Simulation summary

compound, method, result
O2 on Ru(0001) covered by a single atomic layer of Pt (no coadsorbates), "r2SCAN (VASP, free layers: 2, k points: 12, layers: 4)", O2 dissociation barrier 0.87 eV; O2 dissociative adsorption energy -0.648 eV; work function before O2 arrives 5.52 eV
amorphous Ti0.50Si0.50 contact on Si (sample 15) with Ga in place of the Si atom at site 7 in the film (adjacent to 7 Ti and 1 Si), "PET-MAD (a learned potential, unrelaxed)", segregation energy from the bulk -0.0372 eV